Calculated properties

Calculations on gaseous Cr(CO)5(PH3)⁺ (doublet, cation of: pentacarbonyl(phosphine)chromium) with ωB97X-D3(BJ) yield a highest Hirshfeld spin population on one carbonyl ligand of 0.05 and a Hirshfeld spin on the phosphine ligand of 0.02.